At the HSE06 level, MoSi2-type HfPd2 shows a mean atomic volume of 16.9 Å³ per atom. According to Stillinger-Weber (force field), ordered Cd0.8Zn0.2S0.8Se0.2 in #160 has a C44 of 37.01 GPa, a ν_VRH of 0.240, a vL (polycrystal) of 4.894 km s⁻¹, a shear sound speed (polycrystalline) of 2.862 km s⁻¹ and a Debye temperature from elastic constants of 325.7 K.